Simulation summary

substrate-free Hf0.5Zr0.5O2 film 8 cation layers thick, cut parallel to the (011) plane of the monoclinic P21/c crystal, Hf and Zr planes interleaved one by one, +1.5% applied biaxial strain, both faces bare
functional: HSE06 on r2SCAN+rVV10 geometries
remark: not checked against measurements
E_surf (mean of both faces, relative to the equally strained crystal): 1.48 J/m²
ΔE vs. unstrained bulk m-phase (P21/c): 456.2 meV per cation
ΔE_bulk of the parent crystal at the same strain vs. the strain-free m-phase (P21/c): 10.3 meV per cation
absolute difference in E_vac between the top and bottom surfaces: 0.03 eV

substrate-free ZrO2 film 6 cation layers thick, cut parallel to the (100) plane of the monoclinic P21/c crystal, both in-plane lattice parameters strained by -1.5%, bare faces
functional: one-shot HSE06 on r2SCAN+rVV10 orbitals and geometries
remark: not checked against measurements
E_surf (mean of both faces, relative to the equally strained crystal): 1.67 J/m²
ΔE vs. unstrained bulk m-phase (P21/c): 485.0 meV per cation
ΔE_bulk of the parent crystal at the same strain vs. the strain-free m-phase (P21/c): 17.5 meV per cation

a free-standing (001) film of 6 cation layers cut from non-polar orthorhombic (Pbcn) HfO2, indexed on a 4.9 × 5.7 × 5.2 Å cell, with 1 H2O taken up on each face per 28 Å² cell
functional: HSE06 on r2SCAN+rVV10 geometries
remark: the same calculation in r2SCAN+rVV10 missed its lab check
E_surf (mean of both faces, relative to the crystal and free H2O at 0 K): 0.70 J/m²
ΔE per adsorbed H2O with respect to the clean film (negative when adsorption is favored): -1.646 eV